First-principles data

Calculations on the gas-phase reaction Ru(MeCp)2 → Ru(cyclo[C(CH2)CHCHCHCH])(MeCp) + H with a collision-limit estimate on r²SCAN-D4//PBE0-D3(BJ) with Lindemann falloff (remark: not checked against measurements) yield a decadic logarithm of the maximum rate coefficient in s⁻¹ at 300 °C in 100 Pa of N2 of -16.0.